Computed values

When Ba4Sr3MgSn4 in Pm is calculated with HSE06, the computed electronic band gap is 0.5 eV.
We ran PBEsol on tetragonal In$_6$AuAgTi$_8$ in I4/mmm and found that its enthalpy of formation is -0.2 eV atom⁻¹.